unmodified molybdenum (110), ordered monolayer of the thiol C6H5F9S (R-SH → RS* + ½ H2, R = 1H,1H,2H,2H-perfluorohexyl), molecules packed at 2.38 per nm², 1 to a cell by optB88-vdW on rev-vdW-DF2 geometries (remark: not checked against measurements) => grafting energy per molecule from the vapour onto the ungrafted surface (favourable when negative) -3.08 eV
clean α-Al2O3(0001), C atom (bonded to H, 2 C and N; one of 2 alike) of intact adsorbed SiH3(NiPr2), adsorbate coverage of 0.73 per nm² by r2SCAN ΔSCF on r2SCAN+rVV10 geometries (remark: not checked against measurements; at best metastable, as a reacted form is lower) => core-level C 1s binding-energy shift (relative to C bonded to H, N and 2 C in gaseous SiH3(NiPr2)) -0.20 eV, initial-state part of the C 1s shift (relative to C bonded to H, N and 2 C in gaseous SiH3(NiPr2)) 0.75 eV, final-state (screening) part of the C 1s shift (relative to C bonded to H, N and 2 C in gaseous SiH3(NiPr2)) -0.95 eV
wurtzite GaN co-doped with Li (12.5% of cation sites) and P (12.5% of cation sites), fully relaxed, single Ga36Li6P6N48 SQS by PBEsol (remark: not checked against measurements) => static dielectric constant perpendicular to c at fixed strain 11.32, static dielectric constant along c at fixed strain 13.83
hydrogenated amorphous silicon carbonitride (SiCN:H) with 39% H (modelled as Si36N22C28H54), one CH4 molecule, at one cell's lowest site, centred 2.66 Å from the nearest atom of the undisturbed glass, closest contact H to H 2.36 Å by rev-vdW-DF2 on r2SCAN+rVV10 geometries (remark: not checked against measurements; the glass is a bond-switching model) => binding energy of the dissolved species in the host (free gas as zero, negative if bound) -0.28 eV
Cu(111) with 1/4 ML of substitutional Ga in the topmost layer by PBEsol (remark: the added element's arrangement is assumed) => work function Φ 4.8 eV
[WO2(OH)2(H2O)2](aq) + C6H6O(aq) = [WO2(C6H5O)(OH)(H2O)2](aq) + H2O, ligand, in any protonation state: phenolate by r2SCAN-D4/SMD//B3LYP-D4 with no outer waters (remark: not checked against measurements, and ωB97M-V/SMD's mean absolute error on binding constants is 8.1 log units) => log10(Keq) at T = 25 °C -1.9
Al-Mo compound Al5Mo (R-3c), O interstitial (O_{i}) by LAK + defect scattering theory (remark: not checked against measurements) => orientationally averaged specific residual resistivity (dilute limit) 21.4 μΩ cm per at.%
gas-phase dissociative electron attachment e⁻ + GaEt3 → GaEt2⁻ + C2H5 by CCSD(T)//ωB97X-D3(BJ) (remark: not checked against measurements) => minimum energy thermochemically required for the reaction at 0 K 1.94 eV
wurtzite Al0.75Sc0.25N with P on 8.33% of the anion sites, stress-free, one quasi-random Al36Sc12P4N44 cell, uniform polarization reversal through the layered hexagonal structure by LDA (remark: the same calculation in r2SCAN+rVV10 missed its lab check; real films switch at far lower fields) => intrinsic coercive field from max. dE/dP along the path, forward switching 20.0 MV/cm, intrinsic switching field from the maximum slope of the energy path, backward 18.1 MV/cm
Si0.5Ge0.5(100)(2×1) surface with one hydrogen atom bonded to each end of every dimer, surface Si atom (bonded to H and Si, and to 2 O of the adsorbate; 0.4 Å above the adsorbate-free surface's top heavy atom) beside reacted O3 (split into O (on Si) and O2 (on Ge and Si)), adsorbate coverage of 0.82 per nm² by HSE06 ΔSCF on r2SCAN+rVV10 geometries (remark: one random arrangement of the alloy; other products may be lower) => Si 2p3/2 core-level binding energy (CLBE, from the surface's pre-adsorption vacuum level, aligned to one measured peak) 105.78 eV, Si 2p3/2 CLS relative to the substrate component 1.78 eV
H⁺ elimination from CoH(CO)4⁺ in vacuum to yield Co(CO)4 by ωB97M-V//ωB97X-D3(BJ) (remark: not checked against measurements; the double hybrid and the other functionals disagree; far from the other functionals) => 0 K dissociation energy 8.29 eV
H-terminated Si(100)-(2×1) (one H per dimer atom), surface Si atom (bonded to H and 2 Si, and to O of the adsorbate; 0.1 Å above the adsorbate-free surface's top heavy atom) beside reacted EtCOOH (inserted into a surface Si-Si bond), adsorbate coverage of 0.85 per nm² by r2SCAN+rVV10 (remark: other products may be lower) => silicon–hydrogen bond length 1.49 Å, d_min(Si–Si) 2.33 Å, longest Si–Si bond length 2.37 Å, surface–adsorbate Si–O bond length 1.66 Å
CuCl on Al-terminated θ-CuAl2(001) by detailed balance with unit sticking on r2SCAN+rVV10//rev-vdW-DF2 (remark: the same calculation in rev-vdW-DF2 missed its lab check on binding energies; some starts fell apart, so it may be short-lived) => log10(k_des/s⁻¹) at 200 °C -22.2, log10(k_des/s⁻¹) at 300 °C -15.5, log10(k_des/s⁻¹) at 400 °C -10.9
bare Ru(0001) slab, inhibitor layer of pinacolborane (bound by HBpin → BC6H12O2* + ½ H2), 1.57 nm² supercell, coverage of 0.6 molecules/nm² by r2SCAN+rVV10 => mean B-Ru bond length to the surface 2.17 Å, mean O-Ru bond length to the surface 2.22 Å, mean C-Ru bond length to the surface 2.15 Å, average Bader charge on each molecule's largest adsorbed fragment -0.56 e, Δμz of the cell relative to the uninhibited surface, with z along the outward normal and positive meaning positive end outward 0.83 e Å
parallel-stacked bilayer ZrSe2 (AbC AbC), stacking notation starts at the bottom, capitals mark anions by rev-vdW-DF2 (remark: not checked against measurements) => Ev vs. top-surface vacuum level -5.720 eV, conduction band minimum relative to the top vacuum level -5.396 eV
reaction Ir(EtCp)(cod)* → Ir(cod)* + (EtCp)* on Ir(111) precovered with 5.6 NH per nm², 1.61 nm² cell, cod: 1,5-cyclooctadiene by harmonic transition-state theory on rev-vdW-DF2 (remark: this method missed its lab check on clean surfaces' barriers; the layer has a lower arrangement that the search missed; the layer rearranges into a higher form than its reference, and a lower one may exist; the search may have missed a lower arrangement of the layer; the path may rise further; only an estimate, as no saddle converged; may be too fast, as any rise to the separated fragments isn't counted) => log10 k_fwd (s⁻¹) at 200 °C -8.7, log10 k_fwd (s⁻¹) at 300 °C -5.0, log10 k_fwd (s⁻¹) at 400 °C -2.4, log₁₀ of the reaction probability per gas-surface collision at 300 °C, without blocking by the layer -14.1